monoclinic ZrO2, gold at the zirconium position (Au_Zr), charge +1, atom: O with 1 Au at 1.98 Å and 2 Zr at 2.12 to 2.15 Å, 2.0 Å from the defect by PBEsol ΔSCF on r²SCAN geometries (remark: such values missed their lab check; less sure, as charge may have moved towards the hole) → O 1s BE shift referenced to the same crystallographic site in the pristine host 0.93 eV, O 1s core-level shift with respect to the site-averaged pristine bulk value 0.71 eV
amorphous InGaZn4O7 capped with amorphous HfO2, O atom (bonded to 3 Hf at 2.03 to 2.19 Å; 3.1 Å from the defect's centre; 3.4 Å into the amorphous HfO2 from the interface) at an O vacancy with added H (charge +3; 5.1 Å into the amorphous HfO2 from the interface) in a stack by r²SCAN ΔSCF on HSE06 geometries (remark: atoms' shifts narrowly missed their lab check; one small model of the interface; includes a wider rearrangement of the stack; atoms move off their sites; the passivant doesn't stay bonded at the defect; the defect has rebonded away from its first site) → O 1s chemical shift from the average binding energy in the bulk-like region of the amorphous HfO2 in the absence of the defect 0.64 eV
amorphous In2O3 capped with amorphous HfO2, O atom (bonded to 1 H at 1.02 Å and 3 In at 2.17 to 2.26 Å; bonded to the added H; 3.4 Å into the amorphous In2O3 from the interface) at an O vacancy with added 2 H (charge +4; 5.2 Å into the amorphous In2O3 from the interface) in a stack by PBEsol ΔSCF on HSE06 geometries (remark: atoms' shifts narrowly missed their lab check; one small model of the interface; includes a wider rearrangement of the stack; an unsure alignment; the passivant doesn't stay bonded at the defect) → O 1s BE shift vs. the same atom without the defect 1.88 eV, initial-state O 1s binding energy shift relative to the same atom in the defect-free structure 1.33 eV, final-state relaxation contribution to the O 1s BE shift vs. the same atom with no defect 0.55 eV
m-phase HfO2(001) on an amorphous SiO2 layer, O atom (bonded to 3 Hf at 1.97 to 2.26 Å; 5.0 Å from the defect's centre; 2.0 Å into the monoclinic HfO2 from the interface) at a regular Si atom (as a self-trapping site) (charge -2; 1.4 Å into the amorphous SiO2 from the interface) in a stack by HSE06 ΔSCF (remark: atoms' shifts narrowly missed their lab check; one small model of the interface; atoms move off their sites) → O 1s BE shift vs. the same atom without the defect -1.77 eV
nitrided SiO2 layer on (001)-oriented Si, added O atom (bonded to 1 H at 0.96 Å and 1 Si at 1.69 Å with an angle of 110°; 0.9 Å into the Si from the interface) at a regular Si-Si bond with added H and OH (charge 0; 1.0 Å into the Si from the interface) in a stack by HSE06 ΔSCF (remark: atoms' shifts narrowly missed their lab check; one small model of the interface; includes this model's interface dipole) → O 1s chemical shift from the average binding energy in the bulk-like region of the amorphous SiO2 in the absence of the defect -0.37 eV
amorphous oxide of In and Ga in the atomic ratio 1:1, O atom (neighbours Ga at 1.83 Å (which has 4 O), Ga at 1.90 Å (4 O), In at 2.13 Å (6 O)), defect-free, quenched sample 6 by HSE06 ΔSCF on r²SCAN geometries (remark: not checked against measurements; a learned potential made the glass) → O 1s XPS binding energy shift vs. the mean over O atoms in the defect-free film 0.15 eV
β-Si3N4(0001) surface with 6.0 NH2 and 6.0 NH groups per nm², O atom (in C2CoNO3; bonded to N) of the adsorbed product of the step Co(CO)3(NO) → Co(CO)2(NO)* + CO, coverage 0.67 per nm² by r²SCAN ΔSCF on r²SCAN+rVV10 geometries (remark: not checked against measurements; the product may have lower forms; less sure, as electrons probably drifted into a level that the hole pulls down) → O 1s core-electron binding energy shift (ΔCEBE) relative to O bound to N in an isolated Co(CO)3(NO) molecule -3.22 eV, final-state effect on the O 1s core-electron binding energy shift from O bonded to N in gaseous Co(CO)3(NO) -1.02 eV
SiO2 film on (11-20)-oriented 4H-SiC, O atom (bonded to 2 Si at 1.62 to 1.63 Å with an angle of 139°; 3.2 Å from the defect's centre; 3.5 Å into the amorphous SiO2 from the other interface) at interstitial C (charge -1; spin moment 1 μB; 4.5 Å into the amorphous SiO2 from the interface) in a stack by PBEsol ΔSCF on HSE06 geometries (remark: atoms' shifts narrowly missed their lab check; one small model of the interface; the mean of any spin-split line) → O 1s chemical shift from the average binding energy in the bulk-like region of the amorphous SiO2 in the absence of the defect -0.23 eV
amorphous oxide of In and Zn in the atomic ratio 1:1, O atom (neighbours Zn at 1.88 Å (which has 4 O), In at 2.03 Å (5 O), In at 2.16 Å (5 O); 3.18 Å from the defect) at an O vacancy with one H 3.4 Å away (charge -1; as H on metal; the missing O was bonded to 3 In and 1 Zn; the metals nearest to the vacant site are Zn at 1.6 Å, In at 1.9 Å, In at 1.9 Å, In at 2.8 Å and In at 3.4 Å) by HSE06 ΔSCF on r²SCAN geometries (remark: not checked against measurements; a learned potential made the glass; it may ionize in a larger cell; metals trap two of the electrons, and in HSE06 such forms are almost never as stable as charge +1; without the cell's charged background, about 0.2 eV higher per unit of positive charge) → O 1s XPS binding energy shift vs. the mean over O atoms in the defect-free film -0.48 eV
amorphous Ga-Zn oxide (Ga:Zn = 1:2), O atom (neighbours Zn at 1.95 Å (which has 4 O), Zn at 1.98 Å (4 O), Zn at 2.01 Å (4 O), Zn at 2.02 Å (3 O); 3.26 Å from the defect) at an O vacancy (charge 0; the missing O was bonded to 4 Zn; nearest metals Zn at 1.5 Å, Zn at 1.6 Å, Zn at 1.9 Å, Zn at 2.2 Å and Zn at 3.1 Å) by r²SCAN ΔSCF (remark: not checked against measurements; a learned potential made the glass) → O 1s XPS binding energy shift vs. the mean over O atoms in the defect-free film -0.28 eV
amorphous oxide of Ga and Zn in the atomic ratio 5:1, O atom (neighbours Ga at 1.82 Å (which has 4 O), Zn at 1.95 Å (4 O), Ga at 2.01 Å (4 O); 2.88 Å from the defect) at an O vacancy (charge 0; the missing O was bonded to 3 Ga; nearest metals Ga at 1.5 Å, Ga at 1.5 Å, Ga at 2.0 Å, Ga at 3.2 Å and Zn at 3.3 Å) by HSE06 ΔSCF on r²SCAN geometries (remark: not checked against measurements; a learned potential made the glass) → O 1s XPS binding energy shift vs. the mean over O atoms in the defect-free film -0.88 eV
amorphous multicomponent oxide with In, Ga and Zn cations in a mole ratio of 1:1:4, O atom (neighbours Zn at 1.96 Å (which has 4 O), In at 2.09 Å (4 O), In at 2.12 Å (4 O), Zn at 2.45 Å (4 O); 2.56 Å from the defect) at an O vacancy holding one H (charge +1; as H on metal; the missing O was bonded to 1 In, 1 Ga and 2 Zn; nearest metals Ga at 1.8 Å, Zn at 2.0 Å, In at 2.5 Å, Zn at 2.6 Å and Ga at 3.2 Å) by HSE06 ΔSCF on r²SCAN geometries (remark: not checked against measurements; a learned potential made the glass; without the cell's charged background, about 0.2 eV higher per unit of positive charge) → O 1s XPS binding energy shift vs. the mean over O atoms in the defect-free film 1.03 eV
amorphous In-Ga-Zn oxide (In:Ga:Zn = 1:2:1), O atom (neighbours Ga at 1.86 Å (which has 4 O), Ga at 1.88 Å (4 O), Zn at 1.90 Å (3 O); 2.85 Å from the defect) at an O vacancy (charge +2; the missing O was bonded to 1 In, 1 Ga and 2 Zn; nearest metals Ga at 2.5 Å, In at 2.6 Å, Zn at 2.6 Å, Zn at 3.4 Å and Ga at 3.5 Å) by HSE06 ΔSCF on r²SCAN geometries (remark: not checked against measurements; a learned potential made the glass; without the cell's charged background, about 0.2 eV higher per unit of positive charge) → O 1s XPS binding energy shift vs. the mean over O atoms in the defect-free film 1.06 eV
HfO2/SiO2 on Si0.5Ge0.5(001) strained to Si, mean line of the regular O atoms inside the amorphous HfO2 in a stack by PBEsol ΔSCF on HSE06 geometries (remark: one small model of the interface; the alloy is an ordered stand-in; includes this model's interface dipole) → O 1s binding energy minus its mean inside the amorphous SiO2 on the top side of the channel -1.39 eV
HfO2/SiO2 on Si(001), O atom (bonded to 2 Si at 1.62 to 1.64 Å with an angle of 149°; 2.0 Å from the defect's centre; at the Si/SiO2 interface at the channel's lower face) at a Si dangling bond (backed by two Si and one O) with added F (charge 0; 0.1 Å into the amorphous SiO2 from the Si/SiO2 interface at the channel's lower face) in a stack by r²SCAN ΔSCF on HSE06 geometries (remark: atoms' shifts narrowly missed their lab check; one small model of the interface) → shift in the oxygen 1s binding energy from its average in the interior of the amorphous SiO2 on the channel's upper face in the structure without the defect -1.02 eV
SiO2 on the polar faces of GaN, O atom (bonded to 2 Si at 1.57 to 1.68 Å with an angle of 132°; 2.9 Å from the defect's centre; 3.2 Å into the amorphous SiO2 from the interface at the Ga face (0001) of GaN) at an O vacancy (charge +2; 0.7 Å into the amorphous SiO2 from the interface at the Ga face (0001) of GaN) in a stack by r²SCAN ΔSCF on HSE06 geometries (remark: atoms' shifts narrowly missed their lab check; one small model of the interface) → O 1s chemical shift from the average binding energy in the bulk-like region of the amorphous SiO2 in the absence of the defect 2.02 eV
amorphous InGaZnO4 capped with amorphous SiO2, O atom (bonded to 2 Ga at 1.85 to 1.86 Å and 1 Zn at 2.14 Å; 3.2 Å from the defect's centre; 3.5 Å into the amorphous InGaZnO4 from the interface) at an O vacancy with added S (charge 0; 0.7 Å into the amorphous InGaZnO4 from the interface) in a stack by PBEsol ΔSCF on HSE06 geometries (remark: atoms' shifts narrowly missed their lab check; one small model of the interface) → O 1s chemical shift from the average binding energy in the bulk-like region of the amorphous InGaZnO4 in the absence of the defect 0.06 eV, oxygen 1s chemical shift excluding final-state screening, referred to the average photoemission line inside the amorphous InGaZnO4 film without the defect -0.06 eV, final-state relaxation component of the oxygen 1s photoemission shift from the average line inside the amorphous InGaZnO4 before the defect is introduced 0.12 eV
amorphous In-Ga-Zn oxide (In:Ga:Zn = 2:3:1), O atom (neighbours In at 2.04 Å (which has 5 O), In at 2.10 Å (6 O), In at 2.34 Å (4 O); 1.99 Å from the defect) at an O vacancy holding one H (charge -1; as H on metal; the missing O was bonded to 3 In and 1 Ga; nearest metals Ga at 2.0 Å, In at 2.3 Å, In at 2.3 Å, In at 2.4 Å and Ga at 2.8 Å) by LAK ΔSCF on r²SCAN geometries (remark: not checked against measurements; a learned potential made the glass; it may ionize in a larger cell; metals trap two of the electrons, and in HSE06 such forms are almost never as stable as charge +1; includes a lasting rearrangement of the glass; without the cell's charged background, about 0.2 eV higher per unit of positive charge) → O 1s XPS binding energy shift vs. the mean over O atoms in the defect-free film -1.27 eV
amorphous In-Ga-Zn oxide (In:Ga:Zn = 3:1:1), O atom (neighbours Zn at 2.18 Å (which has 5 O), In at 2.18 Å (5 O), In at 2.19 Å (6 O), In at 2.41 Å (5 O); 3.36 Å from the defect) at an O vacancy with one H 2.8 Å away (charge -1; as H on metal; the missing O was bonded to 3 In and 1 Ga; the metals nearest to the vacant site are Ga at 1.4 Å, In at 2.0 Å, In at 2.5 Å, In at 3.6 Å and Ga at 3.9 Å) by HSE06 ΔSCF on r²SCAN geometries (remark: not checked against measurements; a learned potential made the glass; metals trap two of the electrons, and in HSE06 such forms are almost never as stable as charge +1; without the cell's charged background, about 0.2 eV higher per unit of positive charge) → O 1s XPS binding energy shift vs. the mean over O atoms in the defect-free film -0.35 eV
(001)Si/Si4O5N2 structure, O atom (bonded to 2 Si at 1.62 to 1.64 Å with an angle of 136°; 2.7 Å from the defect's centre; 0.1 Å into the Si from the interface) at interstitial O (charge 0; 0.5 Å into the Si from the interface) in a stack by HSE06 ΔSCF (remark: atoms' shifts narrowly missed their lab check; one small model of the interface) → O 1s BE shift vs. the same atom without the defect 0.25 eV
Al2O3/GaN(0001) stack, added O atom (bonded to 3 Ga at 1.92 to 1.93 Å; 1.2 Å into the GaN from the interface at the N face (000-1) of GaN) at an N dangling bond (backed by three Ga) with O in place of the N (charge 0; 1.2 Å into the GaN from the interface at the N face (000-1) of GaN) in a stack by PBEsol ΔSCF on HSE06 geometries (remark: atoms' shifts narrowly missed their lab check; one small model of the interface; the glass has partly ordered; includes this model's interface dipole) → O 1s chemical shift from the average binding energy in the bulk-like region of the amorphous Al2O3 in the absence of the defect -0.29 eV, oxygen 1s chemical shift excluding final-state screening, referred to the average photoemission line inside the amorphous Al2O3 film without the defect 0.89 eV, final-state relaxation component of the oxygen 1s photoemission shift from the average line inside the amorphous Al2O3 before the defect is introduced -1.18 eV
bare monoclinic-phase HfO2 (-111) substrate, O atom (in C3H5O2; bonded to C, and to Hf of the surface; one of 2 alike) of reacted EtCOOH (split into C3H5O2 (on Hf) and H (on O)), coverage 0.76 per nm² by PBEsol ΔSCF on r²SCAN+rVV10 geometries (remark: not checked against measurements; other products may be lower) → O 1s CLS relative to O bonded to C in gas-phase propanoic acid -0.91 eV
SiO2 on unstrained Si0.25Ge0.75(001), O atom (bonded to 2 Si at 1.61 to 1.63 Å with an angle of 138°; 3.3 Å from the defect's centre; 1.4 Å into the amorphous SiO2 from the interface) at a Ge dangling bond (backed by two Si and one Ge) (charge 0; spin moment 1 μB; 0.9 Å into the Si0.25Ge0.75 from the interface) in a stack by HSE06 ΔSCF (remark: atoms' shifts narrowly missed their lab check; one small model of the interface; the alloy is an ordered stand-in; the mean of any spin-split line) → O 1s chemical shift from the average binding energy in the bulk-like region of the amorphous SiO2 in the absence of the defect -0.68 eV
o-Hf0.5Zr0.5O2(100)/a-SiO2 heterostructure, O atom (bonded to 1 Si at 1.70 Å, 1 Hf at 2.11 Å and 1 Zr at 2.24 Å; 2.4 Å from the defect's centre; 0.4 Å into the orthorhombic Hf0.5Zr0.5O2 from the interface) at an O vacancy with 2 La in place of Zr and Hf beside it (charge 0; 0.8 Å into the orthorhombic Hf0.5Zr0.5O2 from the interface) in a stack by r²SCAN ΔSCF on HSE06 geometries (remark: atoms' shifts narrowly missed their lab check; one small model of the interface; the alloy is an ordered stand-in) → O 1s core-level shift vs. the average line in pristine orthorhombic Hf0.5Zr0.5O2 1.15 eV